Computed values

At the B3LYP-D4/C-PCM with 12 explicit outer waters level, [NbOCl2(OH)3]²⁻(aq) (six-coordinate octahedral, total spin 0) shows a ⟨d(Nb–Cl)⟩ of 2.748 angstrom, a ⟨r(Nb–O_oxo)⟩ of 1.753 angstrom, an average niobium–hydroxide bond distance of 1.972 angstrom, a number of hydrogen bonds accepted from the solute by outer-shell water molecules of 2 and a number of H-bonds accepted by the solute from the outer waters of 10.
According to B3LYP-D4/C-PCM with 12 explicit outer waters, aqueous [NbOCl(OH)4]²⁻ (octahedral, singlet) (remark: a species often fell apart among outer waters) has a ⟨d(Nb–Cl)⟩ of 3.254 angstrom, a ⟨r(Nb–O_oxo)⟩ of 1.768 angstrom, an average niobium–hydroxide bond distance of 1.999 angstrom, a number of hydrogen bonds accepted from the solute by outer-shell water molecules of 4 and a number of H-bonds accepted by the solute from the outer waters of 10.